DFT results

ZrSi₅C₅Sn in No. 156 was studied in GGA-PBE, where its density of states within about 0.4 eV of the Fermi energy equals 0.201 states/eV per atom.
Within GFN1-xTB (tight binding), Mo₃VS₇Se in No. 8 (+2.25% shear strain between [001] and [010]) is found to have a density of states within about 0.4 eV of the Fermi energy of 0.409 states/eV per atom.
Within r²SCAN, Ni₇Al₂Ge₂ in No. 187 is found to have a density of states within about 0.4 eV of the Fermi energy of 0.492 states/eV per atom.
Within r2SCAN+D3(BJ), AuCuSn₂ in No. 156 (-3.6% biaxial strain in the (0001) plane, other dimensions held) is found to have a density of states within about 0.4 eV of the Fermi energy of 0.297 states/eV per atom.
Within GGA-PBEsol, MnFe₂Pd₄Ni₅ in No. 25 is found to have a density of states within about 0.4 eV of the Fermi energy of 0.776 states/eV per atom, a spin polarization ratio near the Fermi energy of -43.29 % and a largest local magnetic moment (spin contribution) of 3.667 Bohr magnetons.
Within GGA-PBE, Nb₃C₂ in No. 62 is found to have a density of states within about 0.4 eV of the Fermi energy of 0.495 states/eV per atom.
ordered PtGe₀.₂₅Si₀.₇₅ in No. 36 (+1% biaxial strain in the (001) plane) was studied in GGA-PBEsol, where its density of states within about 0.4 eV of the Fermi energy equals 0.265 states/eV per atom, its energy difference ΔE with respect to the unstrained lattice equals 2.556 meV per atom and its direction-averaged in-plane stress σ_ip (positive for tension) equals 2.736 GPa.
Within GFN1-xTB (tight binding), NbW₃SSe₇ in No. 156 (+1% uniaxial strain along [1-100]) is found to have a density of states within about 0.4 eV of the Fermi energy of 0.292 states/eV per atom, an energy difference ΔE with respect to the unstrained lattice of 0.831 meV per atom and a σ_uniaxial (tensile > 0) of 1.454 GPa.
ordered Cd₀.₇₅Hg₀.₂₅O in No. 221 was studied in GGA-PBE, where its density of states within about 0.4 eV of the Fermi energy equals 0.093 states/eV per atom.
Within GGA-PBEsol, CoPdSi₄ in No. 166 (-3% uniaxial strain along [0001], other dimensions held) (remark: doubtful: the average over energy may be far from the value at the Fermi level itself, and can even change the other way) is found to have a density of states within about 0.4 eV of the Fermi energy of 0.209 states/eV per atom.
TaIrNi in Pnma was studied in GGA-PBEsol, where its density of states within about 0.4 eV of the Fermi energy equals 0.774 states/eV per atom, its VRH shear modulus G equals 66.69 GPa and its Hill Young's modulus E_H equals 184.8 GPa.
Hf3Nb2Se8Te2 in P3m1 (on the lattice of Hf3V2Se8Te2) was studied in LDA, where its density of states within about 0.4 eV of the Fermi energy equals 0.425 states/eV per atom.
SnTi₂MoS₈ in No. 156 (on the lattice of SnHf2MoS8) was studied in optB88-vdW, where its density of states within about 0.4 eV of the Fermi energy equals 0.357 states/eV per atom.
β-BiPd (+1% biaxial strain in the (001) plane) was studied in GGA-PBE, where its density of states within about 0.4 eV of the Fermi energy equals 0.473 states/eV per atom and its direction-averaged in-plane stress σ_ip (positive for tension) equals 0.980 GPa.
Hf₂ZrC₃ in No. 12 was studied in GGA-PBEsol, where its density of states within about 0.4 eV of the Fermi energy equals 0.146 states/eV per atom and its ΔE vs. P2/m order equals -0.948 meV per atom.
Within LDA (VWN), Pt₃Fe in No. 123 (+3.6% biaxial strain in the (001) plane, other dimensions held) is found to have a density of states within about 0.4 eV of the Fermi energy of 1.077 states/eV per atom and a largest local magnetic moment (spin contribution) of 3.350 Bohr magnetons. Measurements on unstrained Pt3Fe (phase not stated) find an ordered moment of 3.3 μB (for Fe).
Within GGA-PBEsol, Hf₃Mo₂WC₃N₃ in No. 157 (+1% biaxial strain in the (0001) plane) is found to have a density of states within about 0.4 eV of the Fermi energy of 0.370 states/eV per atom, an energy difference ΔE with respect to the unstrained lattice of 4.555 meV per atom and a direction-averaged in-plane stress σ_ip (positive for tension) of 6.759 GPa.
Within GGA-PBEsol, PbNbO₃ in No. 87 is found to have a density of states within about 0.4 eV of the Fermi energy of 0.280 states/eV per atom.
NiAu in No. 123 (spins ferromagnetic) was studied in GGA-PBEsol (remark: doubtful), where its density of states within about 0.4 eV of the Fermi energy equals 1.157 states/eV per atom and its spin polarization ratio near the Fermi energy equals -37.88 %.
Within r²SCAN, ordered Ge₀.₅Sn₀.₅Se₂ in No. 74 (remark: doubtful) is found to have a density of states within about 0.4 eV of the Fermi energy of 0.154 states/eV per atom.
Within GGA-PBE, MnZnO₂ in No. 156 (spins ferromagnetic) is found to have a density of states within about 0.4 eV of the Fermi energy of 0.102 states/eV per atom, a spin polarization ratio near the Fermi energy of 73.47 % and a largest local magnetic moment (spin contribution) of 4.002 Bohr magnetons.
Within GGA-PBE, W₂CrO₉ in No. 65 is found to have a density of states within about 0.4 eV of the Fermi energy of 0.244 states/eV per atom.
In₆PAs₂Sb₃ in No. 8 (+1% biaxial strain in the (100) plane, other dimensions held) was studied in r2SCAN+rVV10, where its density of states within about 0.4 eV of the Fermi energy equals 0.406 states/eV per atom.
Ta₄WVC₆ in No. 156 (-1.2% biaxial strain in the (0001) plane) was studied in GGA-PBEsol, where its density of states within about 0.4 eV of the Fermi energy equals 0.377 states/eV per atom.